DFT results

With optB86b-vdW, we obtain for Ta1 W4 (P1̄, #2) a calculated band-gap energy of 0.00 eV.

With DFT-PBEsol, we obtain for Mg1 Rh2 W1 (P4/mmm, #123) a formation enthalpy of -0.32 eV/atom.

With DFT-r2SCAN, we obtain for Cu1 Ge1 Zr1 (P6̄2m, #189) an electronic DOS in a window of about ±0.2 eV centered on the Fermi energy of 0.555 states/eV per atom.

When WO3 (P21/c) is measured, the band gap is 2.8 eV (n-type). Calculations on tetragonal WO3 (P4/ncc) (+1% biaxial strain in the (001) plane) with DFT-r2SCAN yield a calculated band-gap energy of 1.29 eV.

Calculations on Ag1 In1 Sn1 Zr1 (Pmmm, #47) with DFT-PBEsol yield a Poisson's ratio (Voigt–Reuss–Hill average) of 0.318, a polycrystalline P-wave velocity of 4.204 km/s, an aggregate shear-wave velocity VS of 2.173 km/s and a ΘD (elastic) of 265.2 K.

With DFT-HSE06, we obtain for K4 Sb2 Zn1 (R3̄m, #166) an elastic modulus C33 of 33.82 GPa, an elastic modulus C44 of 2.51 GPa, a Poisson's ratio (Voigt–Reuss–Hill average) of 0.309, a polycrystalline P-wave velocity of 2.862 km/s, an aggregate shear-wave velocity VS of 1.505 km/s and a ΘD (elastic) of 142.4 K.

With PET-OMAD-S (machine-learned potential), we obtain for Cd1 Pb1 S3 Se1 Sn2 (Pm, #6) (remark: without LO-TO splitting) a maximum zone-center phonon frequency (no LO-TO splitting) of 224 1/cm.

With optPBE-vdW, we obtain for Al1 B1 Ta1 (Cmcm, #63) (constrained to the MoAlB lattice) a calculated band-gap energy of 0.00 eV.

Calculations on CsLiHgTe2 (I-4m2) with PET-MAD-S 1.6 (machine-learned potential) yield a formation enthalpy of -0.93 eV/atom.

Calculations on C1 Mo2 N3 Ta2 (Pm, #6) with MACE-MPA-0 (machine-learned potential) (remark: without LO-TO splitting) yield a maximum zone-center phonon frequency (no LO-TO splitting) of 576 1/cm.

Experiment gives unstrained WS2 (3R, R3m) a smallest direct gap of 2.06 eV (77 K, A exciton transition energy, exciton binding not added). With DD-RSH-CAM, we obtain for rhombohedral WS₂ (uniaxial strain ∥ [11̄00]: -2.4%, transverse dimensions constant) a calculated smallest direct gap of 2.694 eV.

Experimentally, CuGaS2 (I-42d) has a band gap of 2.43 eV. With HSEsol, we obtain for chalcopyrite CuGaS₂ (I4̄2d, #122) a calculated band-gap energy of 2.20 eV.

With DFT-PBEsol, we obtain for Cr1 F5 Li2 O1 (Cm, #8) a volume per atom of 11.3 Å³/atom.

Calculations on Pd5 Te1 Y1 (P4/mmm, #123) with DFT-PBEsol yield a formation enthalpy of -0.62 eV/atom.

Calculations on SnGeS4 (I-4) (+1.5% biaxial strain in the (100) plane) with sX-LDA yield a calculated smallest direct gap of 2.763 eV, an energy difference ΔE with respect to the unstrained lattice of 4.682 meV atom⁻¹ and an average in-plane stress (tensile positive) of 0.899 GPa.

With optB88-vdW, we obtain for Bi1 F6 Li1 Zn1 (P3, #143) a calculated band-gap energy of 4.63 eV.